{"compound": "Zn(C₆H₅O₃)(H₂O)₄⁺ (aq)", "system": "octahedral, singlet, ligand bound by 1 carbonyl O and 1 phenolic O; ligand, in any protonation state: maltolate", "method": "ωB97M-V/SMD//B3LYP-D4 with 12 explicit outer waters", "remark": "a structure keeps a stray imaginary mode", "sum of IAO charges on the outer-shell water molecules [e]": 0.13}
{"compound": "glassy InGaZnO₄", "system": "O atom (bonded to 1 In, 1 Ga and 2 Zn at 1.93 to 2.24 Å), pristine structure from quench run 6", "method": "LAK on r2SCAN geometries", "remark": "such values missed their lab check; a learned potential made the glass", "¹⁷O C_Q [MHz]": -0.80}
{"compound": "gas-phase dissociation c-C6H12 → C6H11 (SMILES [CH]1CCCCC1) + H", "system": "parent molecule: cyclohexane", "method": "r2SCAN-D4//ωB97X-D3(BJ)", "remark": "not checked against measurements", "BDE at 0 K [eV]": 3.93}
{"compound": "the gas-phase dissociative electron attachment e⁻ + SiMe(vinyl) → SiMe + C2H3⁻", "method": "r2SCAN-D4//ωB97X-D3(BJ)", "remark": "not checked against measurements", "thermochemical threshold at 0 K [eV]": 2.92}
{"compound": "4H-SiC", "space_group": "P6₃mc, #186", "system": "Cr incorporated on the C sublattice (Cr(C)), substitutional site 2a, coordination number 4 with Si ligands, mean bond length at the site 1.89 Å", "method": "HSE06", "Cr–Si nearest-neighbour bond length for charge 0 [Å]": 2.14, "distance of the Cr atom from the lattice site, charge 0 [Å]": 1.09, "Cr–Si nearest-neighbour bond length for charge -1 [Å]": 2.09, "distance of the Cr atom from the lattice site, charge -1 [Å]": 1.10}
{"compound": "the gas-phase reaction SiCl2(OiPr)2 → SiCl2(OiPr) + OiPr", "method": "ωB97M-V//PBE0-D3(BJ)", "remark": "not checked against measurements", "bond dissociation enthalpy at 298 K [kJ mol⁻¹]": 511.6, "reaction Gibbs free energy at 298 K and 1 bar [kJ mol⁻¹]": 449, "reaction Gibbs free energy at 500 K and 1 bar [kJ mol⁻¹]": 403, "reaction Gibbs free energy at 700 K and 1 bar [kJ mol⁻¹]": 358}
{"compound": "amorphous indium gallium zinc oxide with an atomic ratio of In:Ga:Zn = 1:3:6", "system": "Zn atom (bonded to 5 O; 3.41 Å from the defect) at an O vacancy (charge 0; the missing O was bonded to 1 Ga and 3 Zn; nearest metals Ga at 1.6 Å, Zn at 1.6 Å, Zn at 1.9 Å, Zn at 2.5 Å and Zn at 3.3 Å)", "method": "HSE06 on r2SCAN geometries", "remark": "such values missed their lab check; a learned potential made the glass", "C_Q (e²qQ/h) of ⁶⁷Zn [MHz]": 15.5}
{"compound": "SiF₂I₂* dissociation to SiF₂I* + I* over the Ru/Si-terminated CsCl-type RuSi(110) slab", "method": "rev-vdW-DF2", "remark": "this method missed its lab check; an adsorbed state has a lower form, perhaps behind a barrier; it probably has a faster way to split", "activation energy (Ea) relative to the adsorbed reactant state [eV]": 0.19}